Relaxed structures from a DFT study of interstitial B in Zn2SnO4 (P4122)

They can include metastable forms and reference structures, such as a clean host or a free molecule. Learned potentials proposed many of the starting structures, and made any amorphous part.

A periodic cell (BO64Sn16Zn32, charge +3), relaxed in r2SCAN with forces of up to 0.24 eV/Å left:
113
Lattice="6.133 6.133 -8.6148 6.133 -6.133 -8.6148 -6.133 6.133 -8.6148" pbc="T T T"
Zn 4.783 6.079 -23.71
O 4.567 5.901 -21.675
Zn 6.169 4.683 -21.549
O 7.716 3.215 -21.437
Zn 4.186 7.189 -20.434
O 2.949 4.535 -19.488
Sn 7.583 3.068 -19.366
O 6.212 4.585 -19.427
O 6.252 1.511 -19.342
O 2.941 1.56 -19.271
O 9.127 1.626 -19.26
O 2.849 7.681 -19.242
Zn 4.577 4.546 -18.3
O 1.579 2.921 -17.279
O 7.728 2.923 -17.295
O 1.572 6.167 -17.255
O 1.578 9.043 -17.287
O 1.581 0.054 -17.245
O 4.584 0.068 -17.157
Zn 0.024 1.378 -17.197
Sn 3.069 1.443 -17.201
Zn 6.147 1.365 -17.233
Sn 9.22 1.447 -17.18
O 4.612 6.231 -17.247
Zn 0.002 7.458 -17.215
Sn 3.056 7.549 -17.186
O 10.712 0.067 -17.133
O 4.579 2.914 -17.143
Zn 1.58 4.555 -16.149
Zn 7.698 4.552 -16.144
Zn 1.562 10.698 -16.135
Zn 4.783 0.005 -15.054
O 3.233 1.581 -15.135
O 6.106 1.56 -15.133
O 9.369 1.577 -15.099
Sn -1.401 3.038 -15.062
Sn 4.735 3.062 -15.08
Zn -1.458 6.106 -15.104
Zn 4.783 6.129 -15.076
O -0.066 7.632 -15.114
O 3.233 7.698 -15.142
Sn -1.428 9.149 -15.082
O 3.215 -1.587 -14.987
O -0.05 1.555 -15.046
O -0.058 4.551 -14.972
O 3.243 4.575 -15.01
O 6.101 4.575 -15.017
O -0.054 10.643 -15.023
Zn 1.601 1.544 -13.968
Zn 7.688 1.535 -13.971
Zn 1.584 7.778 -14.036
Zn 0.129 5.155 -13.104
O 4.565 -2.923 -12.998
Sn 9.159 -1.566 -12.968
O 4.586 -0.075 -12.979
O 4.589 3.206 -12.999
Sn 3.148 4.72 -12.958
O -1.59 6.06 -12.952
O 4.616 6.091 -12.97
O -1.585 9.259 -13.02
Sn 3.084 -1.44 -12.918
Zn 6.143 -1.393 -12.906
O 7.749 -0.09 -12.854
Zn 6.147 4.752 -12.914
O 7.671 -2.979 -12.816
O 1.578 -0.058 -12.812
O -1.591 3.115 -12.752
O 7.738 3.19 -12.8
O 1.65 3.26 -12.832
O 1.706 6.171 -12.828
Zn 4.626 1.533 -11.885
Zn -1.554 7.689 -11.795
B -0.688 3.118 -11.691
O -0.183 1.933 -11.193
O -0.197 4.277 -11.081
O 2.961 -1.597 -10.837
O 6.203 -1.588 -10.81
Zn 1.505 -0.104 -10.753
Zn 7.482 -0.037 -10.751
Sn 1.646 3.08 -10.796
O -3.231 4.536 -10.811
O 2.948 4.631 -10.84
O 6.177 4.57 -10.805
Zn 1.604 6.252 -10.782
O 6.201 -4.571 -10.668
Sn 7.581 -3.084 -10.734
O 2.92 1.51 -10.701
O 6.169 1.541 -10.689
Sn 7.515 3.058 -10.733
Zn 4.605 -1.601 -9.681
Zn 4.628 4.59 -9.622
Zn -1.744 4.584 -9.528
O 1.507 2.891 -8.79
O 1.537 0.067 -8.712
O 1.59 6.171 -8.714
O 4.545 0.02 -8.55
Sn 3.074 1.407 -8.607
O 4.581 -3.211 -8.486
Zn 0.022 1.384 -8.499
O -1.552 2.901 -8.529
O 4.524 2.899 -8.541
Zn 1.547 4.579 -7.541
O 3.179 1.528 -6.554
O -0.049 1.565 -6.492
Sn -1.421 3.066 -6.439
O 3.183 4.472 -6.414
O -0.047 4.561 -6.41
O 3.241 -1.644 -6.29
Zn 1.551 1.537 -5.358
Sn 3.019 -1.403 -4.251
O 1.55 -0.051 -4.213
Zn -1.503 1.577 -3.223
Zn 1.356 0.003 -2.105

A periodic cell (BO64Sn16Zn32, charge +3), relaxed in HSE06 with forces of up to 0.26 eV/Å left:
113
Lattice="6.133 6.133 -8.6148 6.133 -6.133 -8.6148 -6.133 6.133 -8.6148" pbc="T T T"
Zn 4.747 6.123 -23.686
O 4.485 3.172 -21.605
O 4.537 6.037 -21.582
O 7.706 3.191 -21.455
Zn 6.136 4.755 -21.534
O 2.852 4.641 -19.468
Sn 7.523 3.023 -19.4
O 6.176 4.541 -19.442
O 6.186 1.531 -19.326
O 2.91 1.629 -19.28
O 9.066 1.596 -19.285
O 2.942 7.734 -19.284
Zn 4.576 4.549 -18.301
O 1.561 0.083 -17.294
O 7.687 0.052 -17.295
O 1.6 2.925 -17.28
O 7.73 2.926 -17.336
O 1.246 6.09 -17.284
Sn 3.109 7.63 -17.257
O 1.646 9.098 -17.334
O 4.548 0.067 -17.189
O 10.681 0.053 -17.159
Zn -0.011 1.362 -17.208
Sn 3.07 1.433 -17.221
Zn 6.122 1.371 -17.232
Sn 9.171 1.402 -17.222
O 4.488 6.191 -17.195
Zn 0.051 7.955 -17.155
O 4.537 2.927 -17.131
Zn 7.689 4.543 -16.135
Zn 1.582 4.388 -15.964
O 3.208 1.571 -15.16
O 9.328 1.557 -15.16
O 3.16 7.696 -15.218
Zn 4.72 -0.002 -15.103
O -0.074 1.559 -15.109
O 6.052 1.554 -15.139
Sn 4.703 3.053 -15.072
Zn 4.734 6.117 -15.074
O -0.073 7.723 -15.135
O 3.2 -1.59 -14.994
Sn -1.459 3.032 -15.031
O -0.085 4.531 -14.991
O 3.225 4.545 -14.959
O 6.06 4.562 -15.035
Zn -1.31 6.136 -14.985
Sn -1.474 9.188 -15.025
O -0.096 10.671 -15.018
Zn 7.679 1.603 -14.057
Zn 1.562 1.538 -13.989
Zn 1.555 7.666 -13.966
Zn 6.159 -1.391 -13.127
O 4.565 -2.924 -13.028
O 7.686 -0.083 -12.971
O -1.595 3.192 -12.989
O 4.575 3.197 -13.011
O -1.555 6.056 -12.95
O 4.563 6.064 -12.974
Sn 3.064 -1.458 -12.946
Sn 9.188 -1.463 -12.93
O 1.583 -0.087 -12.873
O 4.605 -0.128 -12.934
Sn -3.057 4.71 -12.933
Zn 0.005 4.711 -12.879
Sn 3.088 4.677 -12.895
Zn 6.137 4.765 -12.941
O 1.58 6.032 -12.87
O 7.611 -2.86 -12.761
O 1.609 3.18 -12.82
O 7.727 3.221 -12.843
Zn -1.49 1.544 -11.866
Zn 4.617 1.543 -11.864
Zn 4.565 7.683 -11.854
Zn -1.573 7.661 -11.811
Zn 7.698 0.198 -11.053
O 2.849 -1.597 -10.898
O -3.189 4.577 -10.873
Zn 1.378 -0.029 -10.776
Sn 1.461 3.041 -10.774
Sn 7.598 3.15 -10.798
O 0.086 4.523 -10.814
O 2.936 4.53 -10.848
O 6.209 4.601 -10.812
Zn 1.379 6.108 -10.771
O 6.182 -4.446 -10.695
Sn 7.593 -3.017 -10.698
O 0.098 1.537 -10.696
O 2.995 1.559 -10.65
O 6.272 1.594 -10.692
O 6.183 -1.399 -10.271
Zn 4.241 -1.846 -9.681
Zn -1.536 4.589 -9.701
Zn 4.568 4.621 -9.715
B 6.182 -0.494 -9.216
O 4.935 -0.101 -8.725
O 1.674 0.038 -8.667
O 1.587 2.902 -8.712
Zn 0.016 1.354 -8.614
Sn 3.061 1.48 -8.619
O 4.535 -3.275 -8.472
O -1.565 2.925 -8.538
O 4.534 2.926 -8.511
Zn 1.543 4.566 -7.582
Zn -4.584 4.649 -7.499
O 3.246 1.498 -6.588
O -0.083 1.558 -6.534
Sn -1.461 3.051 -6.481
O -0.099 4.544 -6.495
O 3.238 -1.568 -6.382
O 3.16 4.486 -6.361
Zn 1.515 1.546 -5.378
O 1.581 -0.049 -4.251
Zn 1.366 0.064 -2.17

A periodic cell (BO64Sn16Zn32, charge +2, net moment 1 μB), relaxed in HSE06 with forces of up to 0.18 eV/Å left:
113
Lattice="6.133 6.133 -8.6148 6.133 -6.133 -8.6148 -6.133 6.133 -8.6148" pbc="T T T"
O 6.069 4.599 -23.661
Zn 4.722 6.156 -23.735
O 4.573 3.255 -21.616
Zn 6.145 4.839 -21.625
O 4.538 6.067 -21.631
O 7.643 3.264 -21.418
Zn 4.402 7.732 -20.651
O 2.865 4.549 -19.527
Sn 7.613 3.073 -19.381
O 2.931 1.612 -19.279
O 9.043 1.601 -19.292
O 6.173 1.679 -19.33
O 6.024 4.959 -19.282
O 2.93 7.748 -19.342
B 5.633 6.199 -18.789
Zn 4.302 4.249 -18.326
O 4.739 6.193 -17.726
O 1.537 0.065 -17.293
O 7.679 0.108 -17.305
O 1.605 2.945 -17.332
O 7.703 3.004 -17.347
O 1.689 6.196 -17.308
Sn 3.122 7.604 -17.308
O 1.638 9.059 -17.336
O 4.549 0.054 -17.172
O 10.666 0.1 -17.185
Sn 3.033 1.4 -17.211
Zn 6.113 1.388 -17.226
Sn 9.181 1.471 -17.227
Zn 0.073 7.513 -17.218
O 4.546 2.859 -17.105
Zn 1.561 4.58 -16.151
Zn 1.536 10.707 -16.191
O 3.198 1.589 -15.158
O 9.323 1.624 -15.179
O 3.282 7.631 -15.24
Zn 4.764 0.018 -15.082
O -0.086 1.594 -15.133
O 6.059 1.594 -15.13
Sn -1.441 3.101 -15.109
Sn 4.69 3.076 -15.058
O 6.019 4.621 -15.066
Zn -1.359 6.153 -15.06
O -0.038 7.727 -15.139
Sn -1.409 9.226 -15.066
O -0.056 4.581 -15.026
O 3.222 4.581 -14.978
Zn 4.75 6.174 -14.883
Zn 1.543 1.573 -14.028
Zn 7.68 1.578 -14.01
Zn 1.559 7.673 -14.009
O 4.501 -2.953 -13.019
Sn 3.068 -1.453 -12.98
Sn 9.174 -1.44 -12.97
O 4.549 -0.076 -12.988
O -1.578 3.243 -13.043
O 4.549 3.221 -13.009
O -1.563 6.079 -12.97
Zn 6.131 -1.369 -12.929
O 1.598 -0.054 -12.862
O 7.7 -0.056 -12.891
Sn 3.055 4.695 -12.906
Zn 6.138 4.739 -12.902
Zn -0.004 4.756 -12.929
O 1.566 6.075 -12.853
O 4.553 6.054 -12.898
O 7.7 -2.922 -12.842
O 1.571 3.181 -12.789
O 7.711 3.226 -12.843
Zn 4.653 1.567 -11.89
Zn -1.582 7.705 -11.867
O 2.936 -1.583 -10.876
O -3.198 4.553 -10.869
Sn 7.536 -3.079 -10.78
O 6.192 -1.566 -10.842
Zn 7.502 0.007 -10.793
Zn 1.825 0.068 -10.84
Sn 7.57 3.084 -10.78
O 0.061 4.513 -10.81
O 2.932 4.586 -10.846
O 6.204 4.566 -10.816
Zn 1.359 6.165 -10.774
O 6.191 -4.568 -10.706
O -0.052 1.259 -10.719
O 6.218 1.576 -10.708
O 2.976 1.664 -10.671
Sn 1.498 3.126 -10.745
Zn 4.626 -1.55 -9.672
Zn -1.575 4.586 -9.696
Zn 4.596 4.611 -9.683
O 1.602 0.152 -8.695
O 1.613 2.962 -8.712
Zn 6.116 -4.739 -8.614
O 4.612 0.086 -8.569
Sn 3.158 1.476 -8.59
O 4.54 -3.185 -8.541
O -1.484 2.869 -8.529
O 4.587 2.959 -8.514
Zn 0.209 1.583 -8.338
Zn 1.552 -1.504 -7.529
Zn 1.555 4.655 -7.52
O 3.232 1.609 -6.541
O 3.206 -1.545 -6.378
O -0.072 1.57 -6.418
Sn -1.452 3.08 -6.448
O -2.953 4.509 -6.402
O -0.08 4.559 -6.414
O 3.204 4.554 -6.397
Zn 1.612 1.564 -5.331
Sn 3.06 -1.41 -4.315
O 1.561 -0.062 -4.247
Zn -1.559 1.56 -3.194
Zn 1.378 0.002 -2.156

A periodic cell (BO64Sn16Zn32, charge +1), relaxed in HSE06 with forces of up to 0.34 eV/Å left:
113
Lattice="6.133 6.133 -8.6148 6.133 -6.133 -8.6148 -6.133 6.133 -8.6148" pbc="T T T"
Zn 4.757 6.106 -23.778
O 6.092 4.558 -23.629
O 4.496 6.002 -21.804
O 4.546 3.191 -21.619
O 7.751 3.179 -21.47
Zn 6.123 4.826 -21.536
Zn 4.285 7.612 -20.685
O 2.929 4.554 -19.542
O 6.273 4.573 -19.468
Sn 7.59 3.035 -19.427
O 2.928 1.608 -19.299
O 6.198 1.569 -19.346
O 9.065 1.575 -19.295
O 2.664 7.756 -19.327
Zn 4.582 4.448 -18.484
O 4.756 6.466 -17.815
O 7.704 2.937 -17.358
O 1.563 0.107 -17.289
O 7.694 0.086 -17.297
O 1.588 2.968 -17.34
O 1.671 6.212 -17.271
Sn 3.048 7.677 -17.305
O 1.552 9.108 -17.308
O 4.547 0.106 -17.196
O 10.685 0.101 -17.183
Zn 6.126 1.404 -17.245
Sn 3.053 1.47 -17.238
Sn 9.183 1.46 -17.235
O 4.526 2.983 -17.167
Zn 0.067 7.502 -17.202
Zn 7.712 4.526 -16.121
Zn 1.55 4.594 -16.147
O 3.191 1.635 -15.184
O 6.038 1.627 -15.159
O 9.299 1.619 -15.191
O 3.279 7.653 -15.244
Zn 4.742 0.039 -15.095
O -0.071 1.583 -15.139
Sn -1.45 3.066 -15.094
Sn 4.673 3.118 -15.107
O 6.003 4.655 -15.091
O -0.029 7.683 -15.108
O 3.186 -1.575 -15.004
O -0.054 4.536 -14.992
O 3.208 4.611 -14.977
Zn -1.35 6.117 -15.029
Sn -1.387 9.189 -15.046
Zn 4.712 6.205 -14.883
Zn 1.54 1.552 -13.997
Zn 7.654 1.575 -14.022
Zn 1.581 7.652 -13.994
O 4.54 -2.928 -13.047
Sn 9.158 -1.475 -13
Sn 3.059 -1.447 -12.955
O 4.544 -0.07 -13.012
O -1.641 3.173 -13.045
O 4.543 3.223 -13.043
Zn 6.118 -1.372 -12.942
O 7.692 -0.069 -12.922
Zn -0.007 4.684 -12.889
Sn 3.058 4.672 -12.9
Zn 6.128 4.761 -12.93
O -1.563 6.013 -12.934
O 1.568 6.029 -12.856
O 4.54 6.062 -12.901
O 7.688 -2.932 -12.846
O 1.59 -0.053 -12.83
O 1.588 3.162 -12.751
O 7.647 3.235 -12.849
Zn 4.566 1.555 -11.895
Zn -1.561 7.67 -11.863
O 2.983 -1.62 -10.881
O -3.245 4.549 -10.865
Sn 7.579 -3.039 -10.781
O 6.215 -1.545 -10.843
Zn 7.467 0.046 -10.809
Sn 7.447 3.114 -10.767
O 0.089 4.488 -10.782
O 2.96 4.565 -10.836
O 6.157 4.633 -10.821
Zn 1.362 6.126 -10.765
O 6.21 -4.528 -10.721
Zn 1.64 -0.097 -10.679
O 6.101 1.598 -10.7
Sn 1.54 3.095 -10.687
O 2.98 1.587 -10.644
B -0.914 0.937 -10.395
O 0.347 1.457 -10.302
Zn 4.622 -1.561 -9.684
Zn -1.589 4.606 -9.711
Zn 4.582 4.594 -9.647
Zn 6.133 -4.708 -8.625
O 1.749 0.028 -8.573
Sn 3.212 1.435 -8.592
O 1.705 2.942 -8.64
O 4.547 -3.199 -8.533
O 4.663 0.046 -8.54
O 4.624 2.937 -8.494
O -1.599 2.971 -8.528
Zn 0.339 1.403 -8.251
Zn -4.591 4.617 -7.555
Zn 1.567 4.619 -7.533
O 3.268 1.558 -6.529
Sn -1.458 3.114 -6.486
O 3.21 -1.58 -6.359
O -0.079 1.593 -6.402
O 3.193 4.47 -6.42
O -0.083 4.585 -6.439
Zn 1.641 1.556 -5.337
Sn 3.047 -1.457 -4.304
O 1.569 -0.072 -4.261
Zn -1.548 1.59 -3.208
Zn 1.394 0.03 -2.16

A periodic cell (BO64Sn16Zn32, charge -1), relaxed in HSE06 with forces of up to 0.17 eV/Å left:
113
Lattice="6.133 6.133 -8.6148 6.133 -6.133 -8.6148 -6.133 6.133 -8.6148" pbc="T T T"
Zn 4.746 6.117 -23.672
O 6.054 4.562 -23.587
O 4.559 3.228 -21.6
O 4.545 6.062 -21.566
Sn 3.068 4.689 -21.519
Zn 6.115 4.724 -21.527
O 7.733 3.175 -21.43
Zn 4.554 7.694 -20.47
O 2.92 4.556 -19.462
Sn 7.575 3.054 -19.376
O 6.188 4.524 -19.439
O 2.906 7.806 -19.351
O 2.948 1.572 -19.306
O 6.213 1.555 -19.326
O 9.072 1.578 -19.275
Zn 4.564 4.575 -18.292
O 1.44 6.572 -17.607
O 1.597 9.17 -17.384
O 7.717 0.047 -17.27
O 1.578 2.728 -17.317
O 7.704 2.901 -17.315
Sn 3.08 7.695 -17.307
O 4.588 0.037 -17.176
O 10.703 0.104 -17.155
Zn 0.018 1.351 -17.207
Sn 3.084 1.364 -17.243
Zn 6.143 1.366 -17.232
Sn 9.194 1.433 -17.216
O 4.455 6.228 -17.202
O 4.535 2.905 -17.13
B 0.711 5.576 -17.009
Zn 7.644 4.565 -16.161
Zn 1.515 10.717 -16.118
Zn 1.577 4.207 -15.901
O 3.198 1.548 -15.164
O 9.31 1.577 -15.159
O 3.153 7.736 -15.239
Zn 4.755 -0.028 -15.065
O 6.059 1.545 -15.131
O -0.084 1.559 -15.086
Sn 4.695 3.027 -15.065
Zn 4.692 6.118 -15.121
O -0.08 7.74 -15.147
Sn -1.487 9.207 -15.063
O 3.194 -1.595 -14.975
O 9.317 -1.551 -14.958
Sn -1.484 3.041 -15.017
O 6.021 4.552 -15.042
Zn -1.317 6.143 -15.049
O 3.231 4.482 -14.929
O -0.142 4.461 -14.745
Zn 1.544 1.531 -13.955
Zn 7.679 1.584 -14.01
Zn 1.53 7.667 -14.014
O 4.533 -2.954 -13.022
Zn 6.137 -1.452 -12.964
O 4.563 -0.106 -12.981
O -1.715 3.174 -12.976
O 4.554 3.204 -13.015
Zn 6.11 4.782 -12.96
O 4.528 6.072 -13.001
Sn 3.062 -1.46 -12.908
O 1.559 -0.114 -12.873
O 7.697 -0.066 -12.926
O 7.681 3.254 -12.886
Sn 3.061 4.678 -12.889
O -1.581 6.079 -12.94
O 1.585 6.068 -12.855
O 7.716 -2.918 -12.814
O 1.591 3.195 -12.82
Zn -0.032 4.747 -12.817
Zn 4.475 1.56 -11.894
Zn -1.55 7.707 -11.85
Zn 4.577 7.673 -11.85
Zn 7.401 0.129 -10.984
O 6.23 -1.581 -10.89
O -3.209 4.605 -10.898
O 6.191 4.633 -10.864
O 2.959 -1.615 -10.839
Zn 1.319 0.006 -10.782
O 2.823 1.542 -10.828
O 6.135 1.704 -10.843
Sn 1.45 3.035 -10.751
Sn 7.563 3.153 -10.833
O 0.089 4.551 -10.799
O 2.927 4.557 -10.844
Zn 1.413 6.127 -10.758
O 6.196 -4.537 -10.731
Sn 7.597 -3.065 -10.741
O 0.014 1.59 -10.721
Zn 4.618 -1.668 -9.728
Zn -1.564 4.588 -9.737
Zn 4.588 4.652 -9.705
Zn 5.949 1.755 -8.774
O 1.359 -0.021 -8.708
O 1.595 2.858 -8.705
O -4.549 6.14 -8.681
Sn 3.06 1.223 -8.622
Zn -0.025 1.388 -8.616
O 4.536 -3.227 -8.48
O 5.494 -0.342 -8.512
O -1.57 2.976 -8.536
O 4.616 3.145 -8.481
Zn 1.573 4.512 -7.561
O -0.12 1.558 -6.508
Sn -1.465 3.057 -6.461
O 3.189 -1.55 -6.407
O 3.208 1.615 -6.413
O -0.074 4.527 -6.425
Zn 1.54 1.583 -5.392
Sn 3.046 -1.394 -4.349
O 1.542 -0.049 -4.279
Zn 1.378 0.041 -2.181

A periodic cell (BO64Sn16Zn32, net moment 1 μB), relaxed in HSE06:
113
Lattice="6.133 6.133 -8.6148 6.133 -6.133 -8.6148 -6.133 6.133 -8.6148" pbc="T T T"
Zn 4.745 6.116 -23.673
O 6.057 4.557 -23.6
O 4.556 3.216 -21.59
O 4.555 6.052 -21.564
Sn 3.067 4.691 -21.515
Zn 6.128 4.74 -21.509
O 7.73 3.185 -21.424
Zn 4.566 7.683 -20.459
O 2.913 4.559 -19.461
Sn 7.577 3.054 -19.369
O 6.208 4.544 -19.413
O 2.94 1.566 -19.308
O 6.217 1.557 -19.323
O 9.075 1.579 -19.277
O 2.9 7.779 -19.341
Zn 4.558 4.559 -18.299
O 1.384 6.573 -17.564
O 1.597 9.175 -17.385
O 7.716 0.057 -17.274
O 1.581 2.729 -17.326
O 7.718 2.909 -17.312
Sn 3.07 7.68 -17.301
O 4.589 0.035 -17.178
O 10.7 0.079 -17.161
Zn 0.017 1.343 -17.21
Sn 3.084 1.357 -17.245
Zn 6.141 1.372 -17.229
Sn 9.201 1.428 -17.218
O 4.46 6.222 -17.211
O 4.532 2.899 -17.143
B 0.587 5.59 -17.037
Zn 7.665 4.561 -16.149
Zn 1.531 4.224 -15.959
O 3.2 1.542 -15.169
O 9.316 1.562 -15.159
O 3.154 7.728 -15.24
Zn 4.748 -0.017 -15.06
O -0.081 1.548 -15.089
O 6.053 1.555 -15.134
Sn 4.682 3.037 -15.085
O 6.015 4.562 -15.066
Zn 4.682 6.12 -15.116
O -0.072 7.745 -15.149
O 3.197 -1.598 -14.974
O 9.323 -1.579 -14.955
Sn -1.48 3.026 -15.014
O 3.193 4.481 -14.96
Zn -1.278 6.129 -15.015
Sn -1.465 9.211 -15.027
O -0.134 4.453 -14.741
Zn 1.551 1.52 -13.971
Zn 7.674 1.582 -14.019
Zn 1.544 7.673 -13.998
O 4.537 -2.96 -13.03
Zn 6.137 -1.451 -12.963
O 4.564 -0.102 -12.972
O -1.712 3.166 -12.97
O 4.545 3.208 -13.031
Zn 6.105 4.773 -12.971
O 4.521 6.065 -13.015
Sn 3.071 -1.464 -12.911
O 7.698 -0.071 -12.933
O 7.682 3.254 -12.895
Sn 3.049 4.675 -12.915
O -1.585 6.084 -12.946
O 1.574 6.061 -12.857
O 7.729 -2.932 -12.824
O 1.577 -0.103 -12.849
O 1.605 3.163 -12.804
Zn -0.04 4.739 -12.807
Zn 4.502 1.565 -11.903
Zn 4.575 7.664 -11.859
Zn -1.549 7.697 -11.827
Zn 7.406 0.125 -10.982
O 6.232 -1.58 -10.886
O 2.92 4.548 -10.859
O -3.208 4.6 -10.902
O 6.184 4.618 -10.862
O 2.962 -1.612 -10.839
Zn 1.374 -0.005 -10.76
O 6.146 1.707 -10.835
Sn 1.441 3.044 -10.754
Sn 7.575 3.149 -10.847
O 0.083 4.548 -10.8
Zn 1.412 6.131 -10.763
O 6.193 -4.542 -10.739
Sn 7.595 -3.072 -10.749
O 0.046 1.568 -10.704
O 2.892 1.564 -10.714
Zn 4.621 -1.717 -9.746
Zn -1.569 4.586 -9.728
Zn 4.572 4.647 -9.725
Zn 6.012 1.831 -8.756
O 1.498 0.033 -8.671
O 1.581 2.909 -8.694
O -4.554 6.141 -8.687
Zn -0.033 1.356 -8.622
Sn 3.031 1.413 -8.589
O 4.546 -3.24 -8.479
O 5.364 -0.28 -8.524
O -1.578 2.961 -8.541
O 4.523 3.068 -8.486
Zn -4.595 4.598 -7.502
Zn 1.558 4.566 -7.536
O -0.109 1.557 -6.531
O 3.222 1.58 -6.489
Sn -1.46 3.058 -6.472
O 3.206 -1.558 -6.406
O -0.079 4.536 -6.419
Zn 1.53 1.571 -5.393
Sn 3.046 -1.397 -4.351
O 1.54 -0.054 -4.29
Zn 1.369 0.034 -2.185

A periodic cell (BO64Sn16Zn32, charge +3), relaxed in DD-RSH-CAM with forces of up to 0.17 eV/Å left:
113
Lattice="6.133 6.133 -8.6148 6.133 -6.133 -8.6148 -6.133 6.133 -8.6148" pbc="T T T"
Zn 4.735 6.124 -23.688
O 4.479 3.169 -21.613
O 4.536 6.023 -21.583
Zn 6.136 4.744 -21.533
O 7.715 3.19 -21.446
O 2.851 4.625 -19.487
Sn 7.532 3.026 -19.401
O 6.193 4.536 -19.438
O 6.203 1.543 -19.327
O 2.909 1.631 -19.266
O 9.066 1.607 -19.272
O 2.943 7.743 -19.271
Zn 4.578 4.559 -18.303
O 1.567 0.098 -17.292
O 7.691 0.072 -17.295
O 1.609 2.921 -17.286
O 7.741 2.929 -17.345
O 1.243 6.092 -17.302
Sn 3.121 7.648 -17.258
O 1.646 9.086 -17.343
O 4.545 0.085 -17.189
O 10.676 0.067 -17.163
Zn -0.013 1.372 -17.206
Sn 3.072 1.436 -17.217
Zn 6.121 1.385 -17.232
Sn 9.172 1.404 -17.219
O 4.485 6.213 -17.197
Zn 0.049 7.932 -17.156
O 4.53 2.931 -17.122
Zn 7.685 4.552 -16.132
Zn 1.574 4.389 -15.963
O 3.208 1.585 -15.17
O 9.326 1.567 -15.168
O 3.165 7.71 -15.233
Zn 4.707 0.002 -15.105
O -0.09 1.565 -15.107
O 6.036 1.565 -15.136
Sn 4.696 3.055 -15.071
Zn 4.722 6.119 -15.075
O -0.091 7.728 -15.132
Sn -1.465 3.03 -15.035
O -0.099 4.52 -14.987
O 6.042 4.557 -15.038
Zn -1.32 6.131 -14.98
Sn -1.476 9.192 -15.023
O -0.111 10.666 -15.019
O 3.224 4.536 -14.95
Zn 7.673 1.591 -14.053
Zn 1.557 1.531 -13.988
Zn 1.55 7.662 -13.97
Zn 6.157 -1.392 -13.133
O 4.553 -2.924 -13.037
O 7.694 -0.099 -12.959
O -1.606 3.192 -13.001
O 4.563 3.2 -13.02
O 4.557 6.049 -12.975
Sn 3.061 -1.461 -12.944
Sn 9.195 -1.468 -12.939
O 1.587 -0.102 -12.872
O 4.594 -0.139 -12.941
Zn 0.007 4.702 -12.881
Sn 3.085 4.675 -12.897
Zn 6.135 4.753 -12.941
O -1.562 6.037 -12.949
O 1.586 6.02 -12.871
O 1.617 3.18 -12.812
O 7.733 3.222 -12.833
O 7.618 -2.853 -12.744
Zn -1.484 1.539 -11.869
Zn 4.615 1.539 -11.862
Zn 4.569 7.676 -11.853
Zn -1.566 7.654 -11.81
Zn 7.712 0.195 -11.038
O 2.853 -1.609 -10.906
O 2.934 4.523 -10.859
O -3.195 4.561 -10.88
Zn 1.391 -0.029 -10.777
Sn 1.462 3.048 -10.778
Sn 7.597 3.142 -10.799
O 0.101 4.523 -10.816
O 6.223 4.592 -10.811
Zn 1.389 6.112 -10.772
O 6.198 -4.441 -10.694
Sn 7.603 -3.026 -10.692
O 0.115 1.546 -10.698
O 6.282 1.602 -10.704
O 2.986 1.574 -10.637
O 6.204 -1.405 -10.269
Zn 4.255 -1.834 -9.68
Zn -1.53 4.603 -9.705
Zn 4.571 4.625 -9.715
B 6.191 -0.505 -9.221
O 4.958 -0.103 -8.735
O 1.678 0.056 -8.668
O 1.588 2.914 -8.724
Zn 0.017 1.371 -8.616
Sn 3.042 1.498 -8.621
O 4.522 -3.275 -8.465
O -1.568 2.934 -8.527
O 4.53 2.912 -8.498
Zn 1.536 4.582 -7.58
Zn -4.587 4.652 -7.5
O 3.255 1.506 -6.605
O -0.097 1.567 -6.534
Sn -1.463 3.054 -6.478
O -0.114 4.541 -6.493
O 3.238 -1.583 -6.367
O -2.932 4.531 -6.367
O 3.163 4.476 -6.354
Zn 1.509 1.535 -5.377
Sn 3.072 -1.429 -4.314
O 1.583 -0.065 -4.251
Zn 1.378 0.058 -2.166
